Simulation summary

According to PBE0@PBE, Rb2SrPbBr6 (P2_1/c) (uniaxial strain ε = -3.6% along [100]) has a calculated electronic band gap of 3.99 eV.
According to PW91, ordered VSe0.5Te0.5 (C2/m) has a calculated electronic band gap of 0.00 eV.
According to PBE, palladium (at a pressure of 5 GPa) has a calculated electronic band gap of 0.00 eV. When Pd (Fm-3m) at ambient pressure is measured, the band gap is 0 eV (a metal, no gap).
At the PBE level, SiMoN2F4 (Amm2) shows a calculated electronic band gap of 2.33 eV.